crystal & method & remark & energy of reaction with all species adsorbed separately [eV] \\
\hline
RuO(C2H5)F3(ads) → RuOF3(ads) + C2H5(ads) on Ru(0001) & RPBE//rev-vdW-DF2 & this method puts whole depositions too far uphill & -0.32 \\
surface reaction cyclo[C(CH3)(O)CHCHCHCHCH](a) → CH3C(O)CHCHCHCHCH(a) on the Mo(110) facet & r²SCAN+rVV10//rev-vdW-DF2 & not checked against measurements & -0.55 \\